Computed values

We ran r2SCAN on platinum replacing silicon in Mn5Si3-type pentatitanium trisilicide (sublattice concentration 1/12) and found that its lattice constant a is 7.462 Å, its lattice constant c is 5.130 Å, its mean distance from the doped site to its 11 nearest neighbours is 2.731 Å and its change in volume per atom is 0.753 %.
We ran DD-r2SCANH on Li$_{7}$TaO$_{6}$ [#146] and found that its theoretical widest gap near the Fermi level is 7.827 eV and its theoretical gap between filled and empty levels is 7.827 eV.
We ran r2SCAN on SnMoO$_{4}$(110) surface [#109] (film thickness 4.7 Å) (remark: not the ground state) and found that its largest spin moment on one atom is 0.000 μB.
We ran PBEsol on the (100) surface of NbNi8 [I4/mmm] (7.5 Å film) and found that its surface energy is 2.78 J/m².
We ran HSE06 on MnFeHfSi$_{2}$(100) surface [#119] (film thickness 7.4 Å) and found that its theoretical band gap is 0.00 eV.
We ran HISS on 1T-NbTe2 [P-3m1] and found that its density of states within about 0.2 eV of the Fermi level is 0.504 states/eV per atom and its mean Fermi velocity is 5.731 10⁵ m/s.
We ran r2SCAN on AgTeI(010) surface [#12] (film thickness 4.2 Å) (remark: doubtful: it includes the strain energy of another functional's geometry) and found that its surface energy is 0.28 J/m².
We ran MS-B86bl on PtNi$_{2}$(010) surface [#63] (film thickness 11.0 Å) and found that its density of states within about 0.2 eV of the Fermi level is 1.018 states/eV per atom and its largest spin moment on one atom is 0.920 μB.